DFT results

ωB97M-V/SMD//B3LYP-D4 gives the second intermediate in the aqueous cleavage of the Si-N bond of Si(NH2)F2-N(SiH3)2 (a cluster model of silicon nitride) by HF with H3PO4 (3 further explicit waters, etchant at 1 mol/L, its parts already together, associative path; at this point: adduct) (remark: a structure keeps a stray imaginary mode) a Si–N(leaving group) Wiberg bond index of 0.60, an IAO partial charge of the central Si of 1.89 e, a leaving N atom charge (IAO) of -1.28 e and a Wiberg index of the Si–O bond just formed of 0.41.